| crystal | space group | system | method | result |
|---|---|---|---|---|
| CeCo4B4-type YRh4B4 | - | Ag_Rh defect, 12.5% Ag | DFT (PBEsol) | mean density of states in a window of roughly ±0.4 eV centred on EF 0.383 states/eV per atom |
| HfCrP | Pnma, #62 | (001) surface plane, 14.9 Å film | DFT (PBEsol) | magnetization M 0.1 μB/atom |